Calculated properties

* CuAg5 [C2/m]: r²SCAN copper 3d density of states at the Fermi energy per eV per copper atom 0.080, silver 4d density of states at the Fermi energy per eV per silver atom 0.038
* PuICl [P3m1]: r2SCAN+rVV10 plutonium 6d density of states at the Fermi energy per eV per plutonium atom 0.074, plutonium 5f density of states at the Fermi energy per eV per plutonium atom 2.31, iodine 5p density of states at the Fermi energy per eV per iodine atom 0.076, chlorine 3p density of states at the Fermi energy per eV per chlorine atom 0.045
* Pd3Pt2Bi2 [C2/m]: r²SCAN palladium 4d density of states at the Fermi energy per eV per palladium atom 0.45, platinum 5d density of states at the Fermi energy per eV per platinum atom 0.52, bismuth 6s density of states at the Fermi energy per eV per bismuth atom 0.087, bismuth 6p density of states at the Fermi energy per eV per bismuth atom 0.49
* Hf2AgIn [P4/mmm]: r²SCAN hafnium 5d density of states at the Fermi energy per eV per hafnium atom 1.11, silver 4d density of states at the Fermi energy per eV per silver atom 0.082, indium 5s density of states at the Fermi energy per eV per indium atom 0.019, indium 5p density of states at the Fermi energy per eV per indium atom 0.17
* In2Se [I41/amd]: r2SCAN+rVV10 indium 5s density of states at the Fermi energy per eV per indium atom 0.073, indium 5p density of states at the Fermi energy per eV per indium atom 0.14, selenium 4p density of states at the Fermi energy per eV per selenium atom 0.23
* Ca₄Mg [I4/m]: r²SCAN calcium 3d density of states at the Fermi energy per eV per calcium atom 0.83
* ScMg₂Bi [P4/mmm]: r²SCAN scandium 3d density of states at the Fermi energy per eV per scandium atom 1.43, bismuth 6s density of states at the Fermi energy per eV per bismuth atom 0.053, bismuth 6p density of states at the Fermi energy per eV per bismuth atom 0.19
* Ra₂Yb(BO₃)₂ [C2/m]: r²SCAN radium 6d density of states at the Fermi energy per eV per radium atom 0.004, ytterbium 5d density of states at the Fermi energy per eV per ytterbium atom 0.00, ytterbium 4f density of states at the Fermi energy per eV per ytterbium atom 1.09, boron 2p density of states at the Fermi energy per eV per boron atom 0.001, oxygen 2p density of states at the Fermi energy per eV per oxygen atom 0.001
* La₂Ir₃PdAs₄ [P4̄m2]: r²SCAN lanthanum 5d density of states at the Fermi energy per eV per lanthanum atom 0.49, lanthanum 4f density of states at the Fermi energy per eV per lanthanum atom 0.11, iridium 5d density of states at the Fermi energy per eV per iridium atom 0.57, palladium 4d density of states at the Fermi energy per eV per palladium atom 0.40, arsenic 4s density of states at the Fermi energy per eV per arsenic atom 0.045, arsenic 4p density of states at the Fermi energy per eV per arsenic atom 0.29
* Sc₅Ir₄Au [P4/mmm]: r²SCAN scandium 3d density of states at the Fermi energy per eV per scandium atom 0.23, iridium 5d density of states at the Fermi energy per eV per iridium atom 0.14, gold 5d density of states at the Fermi energy per eV per gold atom 0.084
* Ba₂IrAu [P2₁/m]: r²SCAN barium 5d density of states at the Fermi energy per eV per barium atom 0.67, iridium 5d density of states at the Fermi energy per eV per iridium atom 0.62, gold 5d density of states at the Fermi energy per eV per gold atom 0.031
* Sc3TiNb3N8 [R-3m]: r²SCAN scandium 3d density of states at the Fermi energy per eV per scandium atom 0.16, titanium 3d density of states at the Fermi energy per eV per titanium atom 0.32, niobium 4d density of states at the Fermi energy per eV per niobium atom 0.59, nitrogen 2p density of states at the Fermi energy per eV per nitrogen atom 0.10